Computed values

| Crystal | System | Theory | Remark | Initial-state O 1s binding-energy shift (relative to its element's mean in the defect-free film) [eV] | Initial-state O 1s binding-energy shift (relative to the same atom without the defect) [eV] |
|---|---|---|---|---|---|
| amorphous InGaZnO4 (cooled at 270 K/ps) | O atom (bonded to 1 In, 1 Ga and 2 Zn; 3.13 Å from the defect) at an O vacancy with one H 4.0 Å away (charge +1; as H on metal; the missing O was bonded to 1 In and 2 Zn; the metals nearest to the vacant site are Zn at 1.8 Å, In at 2.2 Å, Zn at 2.3 Å, In at 2.8 Å and Ga at 3.1 Å) | r²SCAN | not checked against measurements; a learned potential made the glass; includes a lasting rearrangement of the glass; without the cell's charged background, about 0.2 eV higher per unit of positive charge; with the core hole its sign may differ | -0.23 | -0.26 |
| Ga2O3 in the amorphous state | O atom (bonded to 3 Ga; 3.02 Å from the defect) at interstitial H (charge +1; as a hydroxyl; nearest metals Ga at 2.5 Å, Ga at 2.5 Å, Ga at 2.8 Å, Ga at 2.9 Å and Ga at 3.2 Å) | r²SCAN | not checked against measurements; a learned potential made the glass; includes a lasting rearrangement of the glass; without the cell's charged background, about 0.2 eV higher per unit of positive charge; with the core hole its sign may differ | 0.73 | 0.05 |
| amorphous Ga-Zn oxide (Ga:Zn = 1:1) | O atom (bonded to 1 Ga and 2 Zn; 2.68 Å from the defect) at interstitial H (charge -1; as H on metal; nearest metals Zn at 1.6 Å, Zn at 1.8 Å, Ga at 2.8 Å, Zn at 2.9 Å and Zn at 2.9 Å) | r²SCAN | not checked against measurements; a learned potential made the glass; usually not the lowest form at this charge; without the cell's charged background, about 0.2 eV higher per unit of positive charge; with the core hole its sign may differ | -0.32 | -0.46 |
| amorphous oxide of Ga and Zn in the atomic ratio 2:1 | O atom (bonded to 2 Ga and 1 Zn; 2.87 Å from the defect) at an O vacancy with one H 2.5 Å away (charge -1; as H on metal; the missing O was bonded to 2 Ga and 2 Zn; the metals nearest to the vacant site are Zn at 1.6 Å, Ga at 2.1 Å, Ga at 2.2 Å, Zn at 2.4 Å and Ga at 3.6 Å) | r²SCAN | not checked against measurements; a learned potential made the glass; metals trap two of the electrons; without the cell's charged background, about 0.2 eV higher per unit of positive charge; with the core hole its sign may differ | -0.44 | 0.60 |
| a-InGaZnO (In:Ga:Zn = 5:1:6) | O atom (bonded to 1 In and 3 Zn; 3.49 Å from the defect) (the lower in shift of 2 such) at an O vacancy with one H 3.7 Å away (charge -1; as H on metal; the missing O was bonded to 2 In and 2 Zn; the metals nearest to the vacant site are Zn at 1.8 Å, In at 2.0 Å, Zn at 2.3 Å, In at 2.7 Å and In at 3.4 Å) | r²SCAN | not checked against measurements; a learned potential made the glass; it may ionize in a larger cell; metals trap two of the electrons, and in HSE06 such forms are almost never as stable as charge +1; without the cell's charged background, about 0.2 eV higher per unit of positive charge; with the core hole its sign may differ | -0.08 | -0.24 |
| a-InGaZnO (In:Ga:Zn = 1:1:2) | O atom (bonded to 1 In and 3 Zn; 3.00 Å from the defect) at an O vacancy (charge +2; the missing O was bonded to 2 In and 2 Zn; nearest metals Zn at 2.3 Å, In at 2.3 Å, In at 2.3 Å, Zn at 2.8 Å and Zn at 3.2 Å) | r²SCAN | not checked against measurements; a learned potential made the glass; without the cell's charged background, about 0.2 eV higher per unit of positive charge; with the core hole its sign may differ | 0.30 | 0.44 |
| a-InGaZnO (In:Ga:Zn = 3:1:1) | O atom (bonded to 1 In and 3 Ga; 2.41 Å from the defect) at an O vacancy (charge +2; the missing O was bonded to 1 In and 2 Ga; nearest metals Ga at 2.1 Å, Ga at 2.2 Å, In at 2.8 Å, In at 3.4 Å and In at 3.5 Å) | r²SCAN | not checked against measurements; a learned potential made the glass; without the cell's charged background, about 0.2 eV higher per unit of positive charge; with the core hole its sign may differ | 0.50 | 0.64 |
| a-InGaZnO (In:Ga:Zn = 1:3:6) | O atom (bonded to 1 Ga and 3 Zn; to 1 Ga and 2 Zn without the defect; 3.46 Å from the defect) at interstitial H (charge -1; as a hydroxyl; nearest metals Zn at 2.4 Å, Zn at 2.4 Å, Ga at 2.6 Å, In at 2.7 Å and Ga at 3.0 Å) | r²SCAN | not checked against measurements; a learned potential made the glass; metals trap two of the electrons, and in HSE06 such forms are almost never as stable as charge +1; includes a lasting rearrangement of the glass; without the cell's charged background, about 0.2 eV higher per unit of positive charge; with the core hole its sign may differ | -0.17 | 0.08 |
| a-InGaZnO (In:Ga:Zn = 3:2:1) | O atom (bonded to 1 In, 1 Ga and 2 Zn; to 1 Ga and 2 Zn without the defect; 2.80 Å from the defect) at an O vacancy with two H 2.1 and 4.1 Å away (charge +2; as one H on metal and a hydroxyl; the missing O was bonded to 1 In and 2 Ga; the metals nearest to the vacant site are Ga at 2.4 Å, In at 2.5 Å, Ga at 2.6 Å, In at 3.2 Å and In at 3.3 Å) | r²SCAN | not checked against measurements; a learned potential made the glass; without the cell's charged background, about 0.2 eV higher per unit of positive charge; with the core hole its sign may differ | 0.09 | 0.27 |
| amorphous oxide of In and Zn in the atomic ratio 2:1 | O atom (bonded to 2 In and 2 Zn; 2.93 Å from the defect) at interstitial H (charge +1; as a hydroxyl; nearest metals Zn at 2.3 Å, Zn at 2.4 Å, In at 2.7 Å, Zn at 2.9 Å and In at 2.9 Å) | r²SCAN | not checked against measurements; a learned potential made the glass; without the cell's charged background, about 0.2 eV higher per unit of positive charge; with the core hole its sign may differ | -0.14 | 0.01 |
| amorphous oxide of In and Zn in the atomic ratio 1:2 | O atom (bonded to 1 In and 3 Zn; 3.25 Å from the defect) at interstitial H (charge +1; as a hydroxyl; nearest metals Zn at 2.3 Å, Zn at 2.4 Å, Zn at 2.6 Å, Zn at 2.6 Å and Zn at 2.6 Å) | r²SCAN | not checked against measurements; a learned potential made the glass; without the cell's charged background, about 0.2 eV higher per unit of positive charge; with the core hole its sign may differ | 0.52 | 0.22 |
| amorphous oxide of In and Ga in the atomic ratio 2:1 | O atom (bonded to 3 In; 3.56 Å from the defect) at an O vacancy (charge 0; the missing O was bonded to 2 In and 1 Ga; nearest metals Ga at 1.5 Å, In at 1.9 Å, In at 2.4 Å, In at 3.2 Å and Ga at 3.3 Å) | r²SCAN | not checked against measurements; a learned potential made the glass; with the core hole its sign may differ | -0.48 | -0.03 |
| amorphous oxide of In and Zn in the atomic ratio 1:1 | O atom (bonded to 3 In and 1 Zn; 3.00 Å from the defect) at an O vacancy (charge 0; the missing O was bonded to 2 In and 2 Zn; nearest metals Zn at 1.7 Å, In at 1.8 Å, In at 2.1 Å, Zn at 2.3 Å and Zn at 3.0 Å) | r²SCAN | not checked against measurements; a learned potential made the glass; with the core hole its sign may differ | -0.26 | 0.09 |
| amorphous Ga-Zn oxide (Ga:Zn = 1:5) | O atom (bonded to 1 Ga and 3 Zn; to 1 Ga and 2 Zn without the defect; 3.10 Å from the defect) at an O vacancy (charge 0; the missing O was bonded to 4 Zn; nearest metals Zn at 1.3 Å, Zn at 1.7 Å, Zn at 1.8 Å, Zn at 2.9 Å and Zn at 3.5 Å) | r²SCAN | not checked against measurements; a learned potential made the glass; with the core hole its sign may differ | -0.16 | 0.22 |
| a-InGaZnO (In:Ga:Zn = 4:1:1) | O atom (bonded to 3 In and 1 Ga; 2.75 Å from the defect) at interstitial H (charge +1; as a hydroxyl; nearest metals In at 2.5 Å, In at 2.6 Å, In at 2.6 Å, In at 2.7 Å and Ga at 2.8 Å) | r²SCAN | not checked against measurements; a learned potential made the glass; without the cell's charged background, about 0.2 eV higher per unit of positive charge; with the core hole its sign may differ | 0.32 | 0.07 |
| amorphous In-Ga oxide (In:Ga = 1:5) | O atom (bonded to 3 Ga; 3.62 Å from the defect) at interstitial H (charge -1; as H on metal; nearest metals Ga at 1.6 Å, Ga at 2.3 Å, Ga at 2.4 Å, Ga at 2.9 Å and In at 3.2 Å) | r²SCAN | not checked against measurements; a learned potential made the glass; usually not the lowest form at this charge; without the cell's charged background, about 0.2 eV higher per unit of positive charge; with the core hole its sign may differ | -0.01 | 0.17 |
| amorphous oxide of In and Ga in the atomic ratio 1:2 | O atom (bonded to 1 In and 2 Ga; 2.82 Å from the defect) at interstitial H (charge -1; as H on metal; nearest metals Ga at 1.6 Å, In at 2.5 Å, Ga at 2.7 Å, Ga at 2.8 Å and In at 3.5 Å) | r²SCAN | not checked against measurements; a learned potential made the glass; usually not the lowest form at this charge; includes a lasting rearrangement of the glass; without the cell's charged background, about 0.2 eV higher per unit of positive charge; with the core hole its sign may differ | -0.35 | -0.04 |
| amorphous In-Ga oxide (In:Ga = 1:1) | O atom (bonded to 2 In and 1 Ga; 3.36 Å from the defect) at an O vacancy holding two H (charge +2; as one H on metal and a hydroxyl; the missing O was bonded to 3 Ga; nearest metals Ga at 1.9 Å, Ga at 2.0 Å, Ga at 2.4 Å, In at 3.3 Å and Ga at 3.3 Å) | r²SCAN | not checked against measurements; a learned potential made the glass; without the cell's charged background, about 0.2 eV higher per unit of positive charge; with the core hole its sign may differ | 0.30 | 0.30 |
| a-InGaZnO (In:Ga:Zn = 10:1:1) | O atom (bonded to 2 In and 1 Ga; 2.94 Å from the defect) at an O vacancy with one H 2.7 Å away (charge -1; as H on metal; the missing O was bonded to 3 In; the metals nearest to the vacant site are Ga at 1.6 Å, In at 2.1 Å, In at 2.1 Å, In at 2.2 Å and In at 3.9 Å) | r²SCAN | not checked against measurements; a learned potential made the glass; it may ionize in a larger cell; metals trap two of the electrons, and in HSE06 such forms are almost never as stable as charge +1; without the cell's charged background, about 0.2 eV higher per unit of positive charge; with the core hole its sign may differ | 0.03 | 0.09 |
| amorphous In-Zn oxide (In:Zn = 1:5) | O atom (bonded to 4 Zn; 2.96 Å from the defect) at interstitial H (charge -1; as H on metal; nearest metals Zn at 1.7 Å, Zn at 1.7 Å, Zn at 1.7 Å, Zn at 3.3 Å and Zn at 3.4 Å) | r²SCAN | not checked against measurements; a learned potential made the glass; usually not the lowest form at this charge; without the cell's charged background, about 0.2 eV higher per unit of positive charge; with the core hole its sign may differ | 0.62 | 0.18 |
| amorphous In2O3 | O atom (bonded to 3 In; 3.95 Å from the defect) at an O vacancy (charge +2; the missing O was bonded to 3 In; nearest metals In at 2.3 Å, In at 2.4 Å, In at 3.3 Å, In at 3.4 Å and In at 4.0 Å) | r²SCAN | not checked against measurements; a learned potential made the glass; includes a lasting rearrangement of the glass; without the cell's charged background, about 0.2 eV higher per unit of positive charge; with the core hole its sign may differ | -0.31 | -0.06 |
| a-InGaZnO (In:Ga:Zn = 2:1:2) | O atom (neighbours Zn at 2.05 Å (which has 4 O), In at 2.10 Å (4 O), In at 2.15 Å (6 O), In at 2.17 Å (4 O); 2.68 Å from the defect) at an O vacancy with one H 2.2 Å away (charge -1; as H on metal; the missing O was bonded to 3 In and 1 Ga; the metals nearest to the vacant site are Ga at 1.6 Å, In at 2.2 Å, In at 2.5 Å, In at 2.5 Å and Ga at 3.4 Å) | r²SCAN | not checked against measurements; a learned potential made the glass; it may ionize in a larger cell; metals trap two of the electrons, and in HSE06 such forms are almost never as stable as charge +1; without the cell's charged background, about 0.2 eV higher per unit of positive charge; with the core hole its sign may differ | 1.03 | 0.53 |
| amorphous oxide of Ga and Zn in the atomic ratio 5:1 | O atom (bonded to 2 Ga and 1 Zn; 3.14 Å from the defect) at interstitial H (charge -1; as a hydroxyl; nearest metals Ga at 2.4 Å, Ga at 2.5 Å, Zn at 2.8 Å, Ga at 2.9 Å and Ga at 3.0 Å) | r²SCAN | not checked against measurements; a learned potential made the glass; metals trap two of the electrons; includes a lasting rearrangement of the glass; without the cell's charged background, about 0.2 eV higher per unit of positive charge; with the core hole its sign may differ | -0.35 | -0.08 |
| a-InGaZnO (In:Ga:Zn = 1:2:1) | O atom (neighbours Ga at 1.80 Å (which has 4 O), Ga at 1.85 Å (4 O), Zn at 2.11 Å (4 O); 2.68 Å from the defect) at an O vacancy holding one H (charge -1; as H on metal; the missing O was bonded to 2 Ga and 1 Zn; nearest metals Ga at 1.4 Å, Ga at 2.1 Å, Zn at 2.6 Å, Ga at 2.9 Å and Ga at 3.1 Å) | r²SCAN | not checked against measurements; a learned potential made the glass; it may ionize in a larger cell; metals trap two of the electrons, and in HSE06 such forms are almost never as stable as charge +1; without the cell's charged background, about 0.2 eV higher per unit of positive charge; with the core hole its sign may differ | -0.45 | -1.04 |
| amorphous In-Ga-Zn oxide (In:Ga:Zn = 1:4:1) | O atom (bonded to 3 Ga and 1 Zn; to 3 Ga without the defect; 3.20 Å from the defect) at an O vacancy holding two H (charge +2; as one H on metal and a hydroxyl; the missing O was bonded to 1 In, 1 Ga and 1 Zn; nearest metals Ga at 2.1 Å, Zn at 2.2 Å, In at 2.7 Å, Ga at 2.8 Å and Zn at 3.1 Å) | r²SCAN | not checked against measurements; a learned potential made the glass; without the cell's charged background, about 0.2 eV higher per unit of positive charge; with the core hole its sign may differ | 0.93 | 0.86 |
| a-InGaZnO (In:Ga:Zn = 2:3:1) | O atom (bonded to 2 In and 1 Ga; 3.50 Å from the defect) at an O vacancy (charge 0; the missing O was bonded to 2 In and 2 Ga; nearest metals In at 1.9 Å, Ga at 1.9 Å, Ga at 2.4 Å, In at 2.4 Å and In at 3.6 Å) | r²SCAN | not checked against measurements; a learned potential made the glass; with the core hole its sign may differ | -0.47 | -0.10 |
| amorphous In-Ga-Zn oxide (In:Ga:Zn = 1:1:4) | O atom (bonded to 2 In and 2 Zn; 3.70 Å from the defect) at interstitial H (charge +1; as a hydroxyl; nearest metals Zn at 2.4 Å, Zn at 2.5 Å, Zn at 2.5 Å, Zn at 2.7 Å and In at 3.2 Å) | r²SCAN | not checked against measurements; a learned potential made the glass; without the cell's charged background, about 0.2 eV higher per unit of positive charge; with the core hole its sign may differ | 0.52 | 0.01 |
| amorphous oxide of In and Zn in the atomic ratio 5:1 | O atom (bonded to 2 In and 1 Zn; 3.86 Å from the defect) at interstitial H (charge -1; as a hydroxyl; nearest metals In at 2.4 Å, In at 2.7 Å, In at 2.8 Å, In at 2.8 Å and Zn at 3.2 Å) | r²SCAN | not checked against measurements; a learned potential made the glass; it may ionize in a larger cell; metals trap two of the electrons, and in HSE06 such forms are almost never as stable as charge +1; includes a lasting rearrangement of the glass; without the cell's charged background, about 0.2 eV higher per unit of positive charge; with the core hole its sign may differ | 0.14 | 0.26 |
| amorphous oxide of Ga and Zn in the atomic ratio 1:2 | O atom (bonded to 1 Ga and 2 Zn; 3.88 Å from the defect) at an O vacancy holding one H (charge -1; as H on metal; the missing O was bonded to 1 Ga and 3 Zn; nearest metals Zn at 1.3 Å, Ga at 1.7 Å, Zn at 2.0 Å, Zn at 2.1 Å and Zn at 3.2 Å) | r²SCAN | not checked against measurements; a learned potential made the glass; it may ionize in a larger cell; metals trap two of the electrons, and in HSE06 such forms are almost never as stable as charge +1; without the cell's charged background, about 0.2 eV higher per unit of positive charge; with the core hole its sign may differ | -0.17 | 0.01 |
| a-InGaZnO (In:Ga:Zn = 5:1:3) | O atom (bonded to 3 In and 1 Zn; 2.70 Å from the defect) at an O vacancy (charge +2; the missing O was bonded to 2 In and 2 Zn; nearest metals In at 2.1 Å, Zn at 2.4 Å, In at 2.6 Å, Zn at 2.8 Å and Zn at 2.8 Å) | r²SCAN | not checked against measurements; a learned potential made the glass; includes a lasting rearrangement of the glass; without the cell's charged background, about 0.2 eV higher per unit of positive charge; with the core hole its sign may differ | 0.37 | 0.28 |
| a-InGaZnO (In:Ga:Zn = 2:1:3) | O atom (bonded to 1 In, 2 Ga and 1 Zn; 3.78 Å from the defect) at interstitial H (charge -1; as a hydroxyl; nearest metals Zn at 2.5 Å, Zn at 2.6 Å, Zn at 2.6 Å, Ga at 2.7 Å and In at 2.7 Å) | r²SCAN | not checked against measurements; a learned potential made the glass; it may ionize in a larger cell; metals trap two of the electrons, and in HSE06 such forms are almost never as stable as charge +1; without the cell's charged background, about 0.2 eV higher per unit of positive charge; with the core hole its sign may differ | 0.86 | -0.03 |